Simulation summary

r2SCAN-D4//ωB97X-D3(BJ) run on the gas-phase ligand exchange PtF6 + Al(CH3)2Cl → PtClF5 + Al(CH3)2F (remark: not checked against measurements; strong spin-orbit coupling is left out) finished: 298 K reaction enthalpy = -94.2 kJ/mol
PW6B95-D3(BJ)//ωB97X-D3(BJ) run on reaction SiF4(g) + SiHCl3(g) → SiCl3SiF3(g) + HF(g) (remark: not checked against measurements) finished: 298 K reaction enthalpy = 162.2 kJ/mol
CCSD(T)//ωB97X-D3(BJ) run on protolytic elimination of H2 from SiH(CH3)3 + CH3SH to form Si(CH3)3(SCH3) in the gas phase finished: 298 K reaction enthalpy = -53.6 kJ/mol
ωB97M-V//ωB97X-D3(BJ) run on the gas-phase ligand exchange Pt(CH3)3Cp + AlCl3 → Pt(CH3)3Cl + AlCpCl2 (remark: not checked against measurements) finished: 298 K reaction enthalpy = 98.8 kJ/mol, reaction Gibbs energy ΔrG at 100 °C and 1 bar = 88.1 kJ/mol, reaction Gibbs energy ΔrG at 200 °C and 1 bar = 85.5 kJ/mol, reaction Gibbs energy ΔrG at 300 °C and 1 bar = 83.1 kJ/mol, reaction Gibbs energy ΔrG at 400 °C and 1 bar = 80.6 kJ/mol
PW6B95-D3(BJ)//ωB97X-D3(BJ) run on homogeneous gas reaction in which InF3 and BCl3 swap ligands to yield InClF2 and BCl2F (remark: not checked against measurements) finished: 298 K reaction enthalpy = -123.4 kJ/mol
PW6B95-D3(BJ)//ωB97X-D3(BJ) run on gas-phase oxidative addition Cu(hfac) + HI → CuH(hfac)I, hfac: hexafluoroacetylacetonate (remark: the same calculation in ωB97M-V missed its lab check on transition metals' reaction enthalpies; a species has a lower, rearranged form; a species is a high-lying triplet, not what would really form) finished: 298 K reaction enthalpy = 110.9 kJ/mol
PW6B95-D3(BJ)//ωB97X-D3(BJ) run on gas-phase ligand exchange SiH(N(CH3)2)3 + AlCl3 → SiHCl(N(CH3)2)2 + Al(N(CH3)2)Cl2 (remark: not checked against measurements) finished: 298 K reaction enthalpy = 5.5 kJ/mol
PW6B95-D3(BJ)//ωB97X-D3(BJ) run on the gas-phase ligand exchange NbCl5 + Ga(CH3)3 → Nb(CH3)Cl4 + Ga(CH3)2Cl (remark: not checked against measurements) finished: 298 K reaction enthalpy = -30.6 kJ/mol
PBE0-D3(BJ)//ωB97X-D3(BJ) run on Ni(tmeda)Cl2 + F → Ni(CH3N(CH2)CH2CH2N(CH3)CH3)Cl2 + HF (gas-phase abstraction), tmeda: tetramethylethylenediamine (remark: the same calculation in ωB97M-V missed its lab check on transition metals' reaction enthalpies; spin-contaminated) finished: 298 K reaction enthalpy = -217.4 kJ/mol
PW6B95-D3(BJ)//ωB97X-D3(BJ) run on protolytic elimination of HCl from SnCl4 + CH3CH2OH to form Sn(CH3CH2O)Cl3 in the gas phase finished: 298 K reaction enthalpy = 48.9 kJ/mol
ωB97M-V//ωB97X-D3(BJ) run on gas-phase protolysis Ti(N(CH3)2)4 + (CH3)2NNH2 → Ti(CH3N(CH3)NH)(N(CH3)2)3 + HN(CH3)2 (remark: this method missed its lab check on transition metals' reaction enthalpies) finished: 298 K reaction enthalpy = -24.8 kJ/mol, reaction Gibbs energy ΔrG at 100 °C and 1 bar = -20.2 kJ/mol, reaction Gibbs energy ΔrG at 200 °C and 1 bar = -19.5 kJ/mol, reaction Gibbs energy ΔrG at 300 °C and 1 bar = -18.8 kJ/mol, reaction Gibbs energy ΔrG at 400 °C and 1 bar = -18.2 kJ/mol
ωB97M-V//ωB97X-D3(BJ) run on the gas-phase oxidative addition Rh(hfac)(CO)2 + SiH2Cl2 → RhH(SiHCl2)(hfac)(CO)2, hfac: hexafluoroacetylacetonate (remark: this method missed its lab check on transition metals' reaction enthalpies) finished: 298 K reaction enthalpy = -16.1 kJ/mol, reaction Gibbs energy ΔrG at 100 °C and 1 bar = 47.9 kJ/mol, reaction Gibbs energy ΔrG at 200 °C and 1 bar = 66.0 kJ/mol, reaction Gibbs energy ΔrG at 300 °C and 1 bar = 83.9 kJ/mol, reaction Gibbs energy ΔrG at 400 °C and 1 bar = 101.8 kJ/mol